Calculated properties

1. Al4HfZrC5 (space group R3m, #160): SevenNet-l3i5 (machine-learned potential) Hill shear modulus 124.4 GPa, Young's modulus (Voigt–Reuss–Hill average) 301.9 GPa, elastic modulus C11 350.9 GPa, elastic modulus C12 105.6 GPa, elastic modulus C13 77.66 GPa, elastic modulus C33 357.4 GPa